| compound | case | functional | remark | Al segregation energy with respect to the middle of the slab (negative values favor segregation) [eV per Al] |
|---|---|---|---|---|
| freestanding HfO2 membrane with (001) faces and 6 cation layers, derived from the polar oIII polymorph (Pca2_1) | c polar, 52 Å² 1×2 cell, 2 × (OH⁻ on the P+ surface, H⁺ on the P− surface), 2 Al replacing Hf in the outermost cation layer at P+, 1 oxygen vacancy per cell | LDA on r2SCAN+rVV10 geometries | the same calculation in r2SCAN+rVV10 missed its lab check; includes a lasting rearrangement of the host; the doped film is only metastable with the dopants in the middle | -0.848 |
| freestanding (101)-oriented tetragonal ZrO2 (P42/nmc) thin film with a thickness of 6 cation layers | orientation given for a 3.6 × 3.6 × 5.2 Å bulk cell, uncapped, aluminum doping in the second cation plane, 2 Al in place of Zr with 1 oxygen vacancy per 45 Å² cell | r2SCAN on r2SCAN+rVV10 geometries | the same calculation in r2SCAN+rVV10 missed its lab check; the doped film is only metastable with the dopants in the middle | -0.534 |